r2SCAN+rVV10 run on HfF₄(100), ligand transfer F* + CH3COOH → CH3COO* + HF, which hands CH3COO to a top Hf atom (originally bonded to 6 F), lateral cell area of 1.52 nm² (remark: this method missed its lab check on barriers; the product has a lower form) finished: overall barrier (largest rise from any state to a later one, desorption included) = 1.66 eV
r2SCAN+rVV10 run on Re adatom on a freestanding 2H-MoS₂ monolayer finished: most stable charge with Fermi level in mid gap = 0.00 e
r2SCAN+rVV10 run on P42/nmc-phase Hf₀.₅Zr₀.₅O₂ whose cation sites are 18.8% Tb and whose O sites are 4.69% vacant, the vacancies compensating the dopant, zero external stress, random alloy modelled by one Hf₁₃Zr₁₃Tb₆O₆₁ SQS (remark: the tetragonal cell is distorted, and is tetragonal only on average; nearer to cubic than to tetragonal) finished: effective coordination number of O = 3.5, mean bond length of O = 2.170 Å
r2SCAN+rVV10 run on clean GaAs(111)A-2×2, neutral Mg atom on Ga's site, 1.66 nm² cell (remark: a carrier lies partly on the slab's underside) finished: mean length of the Mg atom's bonds to the host (in the top atomic layer) = 2.56 Å, mean length of the Mg atom's bonds to the host (in the third atomic layer) = 2.60 Å, mean length of the Mg atom's bonds to the host (in the fifth atomic layer) = 2.54 Å
HSE06 on r2SCAN+rVV10 geometries run on wz-AlN:Ga,Gd with 16.7% Ga and 16.7% Gd as percentages of all cation sites, zero stress, one Al₃₂Ga₈Gd₈N₄₈ SQS supercell, best unconstrained minimum-energy path found for switching 48 f.u. (remark: 4f levels left out) finished: calculated band gap (at the transition state) = 3.63 eV
RPBE + defect scattering theory run on Cu2Al3 (P-3m1), interstitial C next to a vacancy of Al, vacancy on the 1a Al site (remark: not checked against measurements; only metastable, as the same atoms are lower as a pair) finished: residual resistivity in the dilute limit (averaged over directions) = 30.7 μΩ cm per at.%
PBEsol on HSE06 geometries run on wurtzite AlN (P63mc), Be on Al's site next to interstitial H, charge -1, spin 1/2, about Cs symmetry, nucleus: Al with 4 N at 1.90 to 1.92 Å and 1 H at 1.94 Å, 1.94 Å from the atom with the most spin, mean of 2 alike (remark: this charge is never the stable one; the isotropic part lacks core polarization) finished: isotropic ²⁷Al hyperfine coupling a = -3.50 MHz, axial ²⁷Al hyperfine coupling b (A∥ = a + 2b) = 2.02 MHz
ωB97X-D3(BJ) run on gaseous VCl3(OSiMe3), name: trichloro(trimethylsiloxo)vanadium finished: largest Cl-V-O angle = 118 degrees
r²SCAN run on amorphous In-Ga-Zn-O (In:Ga:Zn = 3:1:1), In atom (bonded to 6 O; 3.05 Å from the defect) at an O vacancy holding one H (charge -1; as H on metal; the missing O was bonded to 3 In and 1 Ga; nearest metals Ga at 1.6 Å, In at 1.8 Å, In at 2.3 Å, In at 2.7 Å and In at 3.4 Å) (remark: such values missed their lab check, which had only other elements; a learned potential made the glass; metals trap two of the electrons, and in HSE06 such forms are almost never as stable as charge +1) finished: quadrupole coupling C_Q of ¹¹⁵In = -345 MHz, field-gradient asymmetry η = 0.18
r2SCAN+rVV10 run on lone Al adatom on 1.5% biaxially compressed Pt(111) (remark: the program warned about an electronic state) finished: distance to the nearest Pt atom (at its lowest site) = 2.40 Å, height above the clean surface's outermost atom (at its lowest site) = 1.84 Å, Bader charge (at its lowest site) = 1.52 e, magnitude of its Hirshfeld spin moment (at its lowest site) = 0.00 μB, energy in the hcp hollow less that in the fcc hollow = -0.024 eV
r²SCAN run on amorphous indium tungsten zinc oxide (In:W:Zn = 3:1:2 in atomic ratio) with interstitial hydrogen (remark: a learned potential made the glass; not checked against measurements) finished: standard deviation over sites of the lowest single-hop barrier (charge +1, the proton moves to another O) = 0.27 eV, standard deviation over sites of the lowest single-hop barrier (charge -1, from H on metal to a hydroxyl) = 0.27 eV
r²SCAN run on AlMo₃ (Pm3̄n, cubic), Sc diffusing by the vacancy mechanism, replacing molybdenum, with a molybdenum-site vacancy as its partner finished: Bader charge of Sc (at the transition state) = 1.28 e, magnetic moment of Sc (at the transition state) = 0 μB, relaxation volume (at the transition state) = 4.2 Å³, shortest Sc-Mo distance (at the transition state) = 2.55 Å, shortest Sc-Al distance (at the transition state) = 2.75 Å
r²SCAN run on amorphous In-Ga-Zn oxide (In:Ga:Zn = 1:4:1), O atom (bonded to 3 Ga and 1 Zn; 2.83 Å from the defect) at an O vacancy holding one H (charge -1; as H on metal; the missing O was bonded to 1 In, 1 Ga and 1 Zn; nearest metals Zn at 2.2 Å, Ga at 2.2 Å, In at 2.5 Å, Ga at 2.8 Å and Zn at 3.1 Å) (remark: such values missed their lab check; a learned potential made the glass; it may ionize in a larger cell; metals trap two of the electrons, and in HSE06 such forms are almost never as stable as charge +1; the sign means little, as η is near 1) finished: quadrupole coupling C_Q of ¹⁷O = 3.04 MHz, field-gradient asymmetry η = 0.91
r2SCAN+rVV10//rev-vdW-DF2 run on the reaction RhCp(CO)2(g) + 25/4 O2(g) → Rh(s) + 5 CO2(g) + 2 CO(g) + 5/2 H2O(g) (remark: this method missed its lab check, putting depositions too far uphill) finished: electronic reaction energy = -24.73 eV, reaction free energy with each gas at 1 bar (200 °C) = -25.96 eV, reaction free energy with each gas at 1 bar (300 °C) = -26.23 eV, reaction free energy with each gas at 1 bar (400 °C) = -26.51 eV
r²SCAN run on silicon nitride (P6₃/m, hexagonal), (101̄0) cleavage through a layer of interstitial H, beta-Si₃N₄ lattice, H sheet density of 4.53 per nm², i.e. 1 per 2D primitive cell, cell with no net charge, parted where the atomic layers are 1.24 Å apart, both halves ending in Si (remark: the guest affects this cut only indirectly; on a k-mesh that may miss the band edges) finished: calculated band gap (at a rigid opening of 0.25 Å) = 2.22 eV, calculated band gap (at a rigid opening of 0.45 Å) = 1.76 eV, calculated band gap (at a rigid opening of 0.65 Å) = 1.37 eV, calculated band gap (at a rigid opening of 0.9 Å) = 0.85 eV
r2SCAN+rVV10 run on amorphous SiO₂ with one OH group per six Si atoms (Si₃₆O₇₅H₆ model), reaction Si-OH + HBr → Si-Br + H2O of one molecule with one Si-OH bond, at one 1.62 Å bond selected for low product energy, attacked Si coordinated by 4 O, leaving O by 1 H and 1 Si, Si–O–H angle 118° (remark: this method missed its lab check on reaction energies; the glass is a bond-switching model) finished: reaction energy (from the free gas and the empty glass, with the by-product removed to the gas, negative if favourable) = 0.18 eV
HSE06 run on cubic gallium arsenide, As self-interstitial (Asᵢ), net spin moment: 0 μB for charge +1, 1 μB for charge 0, metastable defect configuration for charge 0 (remark: other motions may carry the capture; one vibration describes it poorly; from an extrapolated curve; such barriers missed their lab check, and real ones can be far lower) finished: Marcus capture barrier (hole capture at charge 0) = 0.05 eV
r2SCAN with semicore states run on a-In-Ga-O (cation ratio In:Ga = 1:5), Ga atom (bonded to 5 O at 1.87 to 2.08 Å), no defects, quench #5 (remark: such values missed their lab check; a learned potential made the glass; the sign means little, as η is near 1) finished: quadrupole coupling C_Q of ⁷¹Ga = 5.9 MHz
PBEsol (partly with r2SCAN force constants) + T-matrix and Boltzmann transport run on wurtzite zinc oxide, Sr incorporated on the Zn sublattice (Sr_Zn), isotropic average, with 1e20 neutral defects per cm³ (remark: the same calculation in r2SCAN missed its lab check) finished: reduction of the lattice thermal conductivity at 300 K = 37 %, added thermal resistivity at 300 K = 13 m K/kW
LAK on r2SCAN geometries run on amorphous In-Ga-Zn-O (In:Ga:Zn = 3:2:1), Zn atom (bonded to 4 O and 1 H; to 4 O without the defect; 1.83 Å from the defect) at an O vacancy holding one H (charge -1; as H on metal; the missing O was bonded to 1 In, 1 Ga and 1 Zn; nearest metals Zn at 1.9 Å, Ga at 1.9 Å, In at 2.2 Å, Ga at 3.2 Å and In at 3.7 Å) (remark: such values missed their lab check; a learned potential made the glass; metals trap two of the electrons, and in HSE06 such forms are almost never as stable as charge +1) finished: quadrupole coupling C_Q of ⁶⁷Zn = -13.2 MHz
r2SCAN on r2SCAN+rVV10 geometries run on amorphous SiO₂ with a surface fluorine density of 4.1 nm⁻², C atom (bonded to 2 H, N and C; C-N 1.46 Å, C-C 1.52 Å; one of 7 alike) of intact adsorbed Hf(NEt2)4, at a coverage of 0.69/nm² (remark: one small patch, and a learned potential made the glass; the surface is metastable, as it has a lower form) finished: Bader charge of C (ground state) = 0.42 e, Bader charge of C (with the core hole, counting its charge) = -0.73 e, adsorbate's gain of Bader electrons with the core hole (which overstates the charge transfer) = 0.07, range of the initial-state C 1s shifts over the like atoms (highest less lowest) = 0.49 eV
ωB97M-V/SMD//B3LYP-D4 run on HF₂⁻-mediated Si–N bond breaking with NH₄⁺ participation in the SiCN model compound Si(CH₃)(OH)₂-NHSiH₃ in water, 3 more waters included explicitly, 1 mol dm⁻³ etchant with its components already associated, proceeds associatively (remark: this method missed its lab check) finished: electronic energy of the reactant complex relative to the separated reactants = -44.4 kJ/mol, electronic energy of the first transition state relative to the separated reactants (Si-F forms) = -6.3 kJ/mol, electronic energy of the first intermediate relative to the separated reactants (adduct) = -18.6 kJ/mol, electronic energy of the second transition state relative to the separated reactants (H transfer) = -6.3 kJ/mol, electronic energy of the second intermediate relative to the separated reactants (adduct) = -70.4 kJ/mol, electronic energy of the third transition state relative to the separated reactants (Si-N breaks) = -68.3 kJ/mol
HSE06 run on baddeleyite (zirconia), pair made of Ta incorporated on the Zr sublattice and Si incorporated on the Zr sublattice (Ta_Zr–Si_Zr), charge 0, spin 1/2, about C1 symmetry, nucleus: O with 1 Si at 1.66 Å and 2 Zr at 2.14 to 2.20 Å, 1.66 Å from the atom with the most spin (remark: this charge is never the stable one) finished: net p spin on the atom (in its PAW sphere) = 0.037 electrons
PBE0-D3(BJ) on r2SCAN+rVV10 geometries run on a-SiOₓ (x = 1.5, Si₄₄O₆₆ model), reaction Si-O + H2 → Si-H + H-O of one molecule with one Si-O bond, representative scissile bond of 1.6 Å, attacked Si center 4-fold coordinated by O, departing O 2-fold by Si with a bond angle of 156° (remark: barely checked against measurements; the glass is a bond-switching model; probably about 0.2 eV too low, to judge by coupled cluster on molecules; the attacked bond doesn't fully break; a higher saddle may lie on the way) finished: transition-state energy (relative to the free gas and the empty glass) = 2.51 eV, activation barrier (from the molecule's lowest state beside the bond) = 2.33 eV